At the HSE06-D3(BJ)//r2SCAN+rVV10 level, the etch step (*N)2(*NH)SiF + HF(g) + HF(g) → (*N)(*NH)SiF2 + *NH + HF(g) (HF breaking the Si-N back bond (to *N), with a second HF as the proton's relay) on non-crystalline Si₃N₄ with surface concentrations [NH₂] = 4.3 nm⁻² and [NH] = 4.3 nm⁻² (at the Si that starts bonded to F at 1.61, N at 1.70, N at 1.78 and N at 1.82 Å, whose 1.78 Å bond breaks, 1.16 nm² cell) (remark: one patch of a glass that a learned potential made; one site of one small amorphous model; the surface is metastable, as it has a lower form) shows a computed electronic band gap of the thin slab prior to the step, with surface states included of 4.55 eV, a slab valence band maximum (VBM) including surface states, relative to vacuum, before reaction of -5.40 eV and a lowest unoccupied orbital energy of the initial slab on the absolute vacuum scale of -0.85 eV.
According to HSE06-D3(BJ)//r2SCAN+rVV10, the etch step CCl4(g) → CCl3 (on 2 Ga) + Cl (on 1 Ga), where the CCl3 is held only through its Cl, with no bond from its C to the surface (CCl4 breaking its C-Cl bond) on bare (101̄0) surface of GaN (0.99 nm² cell) (remark: not checked against measurements; a far lower form of the product probably exists; a structure isn't fully relaxed; the path was followed in a higher electronic state) has an E_a (reverse) of 0.71 eV.
At the hybrid DFT (HSE06) level, S at the O position next to W at the Hf position in monoclinic HfO₂ [P2₁/c, #14] (charge -1, spin 3/2, on the O site with 3 Hf at a mean 2.08 Å, about C1 symmetry, nucleus: Hf with 7 O at 1.99 to 2.28 Å, 3.84 Å from the atom with the most spin) (remark: hardly checked against measurements for such a metal; the isotropic part lacks core polarization) shows an isotropic hyperfine coupling constant of ¹⁷⁷Hf of 5.18 MHz and a ¹⁷⁷Hf anisotropic hyperfine parameter b (A∥ = a + 2b) of -0.36 MHz.
At the DFT (r2SCAN) level, Ca at the Al position next to an interstitial H atom in AlN (in its lowest form at each charge) (remark: the pair may not be bound; not checked against measurements) shows an ε(0/−2) − E_v of 3.55 eV, a pressure coefficient of the (0/-2) transition level relative to the valence band maximum of 8 meV/GPa and a rate of change with pressure of E_C − E_T for the (0/-2) level of 34 meV/GPa.
According to PBE0-D3(BJ)/SMD//B3LYP-D4, the aqueous cleavage of the Si-O bond of Si(OSiH3)2(O⁻)-OSiH3 (a cluster model of SiO2 in an alkali) by H3PO4 (3 further explicit waters, etchant at 1 mol/L, associative path) (remark: this method missed its lab check) has a ΔG‡ at 25 °C (maximum rise in G from the reactants or any prior minimum) of 59.0 kJ mol⁻¹ and a decadic logarithm of the Eyring–Polanyi rate per bond in s⁻¹ at 25 °C with etchant at 1 mol dm⁻³ of 2.5.
According to DD-PBE0 on HSE06 geometries, Os on Zr's site in monoclinic ZrO2 [P21/c] (charge +2, spin 1, about C1 symmetry, nucleus: Zr with 7 O at 2.04 to 2.27 Å, 3.46 Å from the atom with the most spin) (remark: hardly checked against measurements for such a metal; the isotropic part lacks core polarization) has an axial hyperfine parameter b of ⁹¹Zr (defined by A∥ = a + 2b) of -1.03 MHz.
According to DFT (r2SCAN), an O atom (bonded to 4 In; 2.97 Å from the defect) at an O vacancy holding one H (charge +1; as H on metal; the missing O was bonded to 3 In and 1 Zn; nearest metals In at 1.8 Å, In at 2.0 Å, Zn at 2.2 Å, In at 2.4 Å and In at 3.4 Å) in amorphous In-Zn-O with In:Zn = 5:1 (remark: such values missed their lab check; a learned potential made the glass; includes a lasting rearrangement of the glass) has a ¹⁷O quadrupole coupling C_Q (eQV_zz/h) of -2.73 MHz and an electric-field-gradient (EFG) asymmetry η of 0.52.
At the RPBE//r2SCAN+rVV10 level, Cl-exchanged Ge(110):H (one H per top Ge atom) with 4.4 H per nm² converted to Cl (1.36 nm² cell) (remark: r2SCAN+rVV10 missed its lab check on level shifts) shows a vacuum level offset between the modified and unmodified surfaces (modified minus unmodified), referenced to the bulk-like region of the slab of 1.10 eV.
According to RPBE, an isolated Si adatom on Al(100) (remark: not checked against measurements) has an energy of adsorption from the free atom (negative for stable adsorption) of -4.184 eV.
At the HSE06 ΔSCF on r2SCAN+rVV10 geometries level, an O atom (in C6H15HfO3; bonded to C and Hf; one of 3 alike) of the adsorbed product of the step O-H* + Hf(OEt)4 → O-Hf(OEt)3* + EtOH on hydroxylated α-cristobalite SiO₂(101) (single silanols, 4.9 OH/nm²) (coverage 0.61 per nm²) (remark: not checked against measurements; the product may have lower forms) shows a core-level O 1s binding-energy shift (relative to O bonded to C and Hf in gaseous Hf(OEt)4, a mean over 4 such atoms) of -0.02 eV.
At the PBEsol ΔSCF on HSE06 geometries level, an O atom (bonded to 1 H at 1.00 Å and 1 Si at 1.61 Å with an angle of 112°; bonded to the added H; 2.0 Å into the amorphous SiO2 from the interface) at interstitial H (charge -1; 1.2 Å into the amorphous SiO2 from the interface) in a stack of SiO₂/4H-SiC(11̄00) interface (remark: atoms' shifts narrowly missed their lab check; one small model of the interface; its carriers may lie in a trap of the stack's own; the H stays a proton, with its electrons on the stack's own atoms) shows an O 1s XPS peak shift toward higher binding energy from the average position inside the amorphous SiO₂ before the defect is introduced of -2.19 eV, an O 1s ΔBE (initial-state part, ref. mean BE inside a-SiO₂ without the defect) of -1.66 eV and a core-hole relaxation contribution to the O 1s chemical shift vs. the defect-free a-SiO₂ interior average of -0.53 eV.
At the hybrid DFT (HSE06) level, V_O near the a-SiO₂/β-Ga₂O₃(2̄01) interface (1.2 Å into the β-Ga2O3 from interface 2, at a site bonded to 3 Ga + 1 Si) (remark: one site in one model) shows a net spin magnetic moment in charge state +2 of 0.00 Bohr magnetons and a shortest Ga-Ga distance across the vacancy in charge state +2 of 3.29 Å.
According to r2SCAN+rVV10, the etch step *CoF + *F → CoF2(g) (the Co is an adatom, and takes F from the terrace) on (0001) surface of cobalt carrying 1.2 F per nm² on the terrace (0.84 nm² cell) has a ΔZPE from the path's initial state to the transition state of -0.02 eV.
According to HSE06 on r2SCAN geometries, an O atom (bonded to 1 In and 2 Zn; 3.03 Å from the defect) at interstitial H (charge -1; as a hydroxyl; nearest metals In at 2.4 Å, In at 2.6 Å, Zn at 2.6 Å, Zn at 2.8 Å and Ga at 2.9 Å) in a-InGaZnO₄ (cooling rate 270 K/ps) (remark: such values missed their lab check; a learned potential made the glass; it may ionize in a larger cell; metals trap two of the electrons, and in HSE06 such forms are almost never as stable as charge +1; includes a lasting rearrangement of the glass) has a ¹⁷O quadrupole coupling C_Q (eQV_zz/h) of 5.31 MHz.
According to rev-vdW-DF2, atomic hydrogen adsorbed on iridium (211) with CH₃ preadsorbed at 8.2 per nm² (1.09 nm² cell) (remark: this method missed its lab check on clean surfaces) has a ΔE_f (vs. H₂(g)) of -0.42 eV and a shift in adsorption energy vs. the clean surface (positive if weaker) of 0.35 eV.
According to transition-state theory on r2SCAN+rVV10, the etch step *RhF3 + *F → RhF4(g) (the Rh is an adatom, and takes F from the terrace) on (111) surface of rhodium carrying 1.0 F per nm² on the terrace (0.99 nm² cell) (remark: not checked against measurements; a higher saddle may lie on the way; r2SCAN+rVV10's magnetism here may be an artefact; the initial surface has a lower form; the products lie above the transition state) has a log10[k(25 °C)/s⁻¹] for crossing the barrier of 8.3, a log10[k(250 °C)/s⁻¹] for crossing the barrier of 10.4 and a log10[k(600 °C)/s⁻¹] for crossing the barrier of 11.5.